Sc₄PtZn₃ [Pmmm, no. 47] by DFT (r2SCAN) (remark: metallic, and in good metals electrons carry most of the heat) => bulk-to-shear modulus ratio 1.81, longitudinal sound velocity 5.04 km/s, vt 2.84 km/s, average speed of sound 3.16 km/s, Debye temperature (ΘD) 358 K, κ_min 0.86 W/mK
SrLa2In6 [P6/mmm] by DFT (r2SCAN) => incompressibility 48 GPa
Pt₂AgSn [P4/mmm, no. 123] by DFT (r2SCAN) => intraband plasma frequency 6.19 eV, rms Fermi velocity ⟨v_F²⟩^(1/2) 8.96 ×10⁵ m/s, interconnect figure of merit ρλ 11.9 ×10⁻¹⁶ Ω m², lowest plasma frequency ωp 5.25 eV, largest intraband plasma frequency 7.74 eV, ρ0λ along the best axis 7.61 ×10⁻¹⁶ Ω m²
TiNi₂Zn [P4/mmm, no. 123] by DFT (r2SCAN) => titanium 3d density of states at the Fermi energy per eV per titanium atom 0.99, nickel 3d density of states at the Fermi energy per eV per nickel atom 0.65, zinc 3d density of states at the Fermi energy per eV per zinc atom 0.011
BaAgIn₂Sn [Imm2, no. 44] by DFT (r2SCAN) => unscreened Drude ħω_p 3.83 eV, lowest of the three principal unscreened plasma energies 2.93 eV, lowest plasmon energy 10.81 eV, solar absorptance of an opaque sample 44 %, daylight transmittance of a 10 nm film 19 %, hyperbolic bandwidth 0.00 eV
CsGeAt3 [R3m] by r2SCAN+rVV10 => computed minimum direct band gap 0.67 eV, computed band-gap energy (incl. SOC) 0.20 eV, computed min. direct gap (incl. SOC) 0.23 eV
Ir₂GeSi [P2₁/c, no. 14] by DFT (r2SCAN) => G 84.3 GPa, modulus of elasticity 223 GPa, Poisson coefficient 0.32, crystallographic density Dx 13.6 g/cc, inverse volume compressibility 199 GPa, Ranganathan–Ostoja-Starzewski anisotropy index 0.77
RbCr₅Te₈ [C2/m, no. 12] by r2SCAN+rVV10 => resistivity–mean free path product along the worst axis 243 ×10⁻¹⁶ Ω m², degree of transport spin polarisation 99 %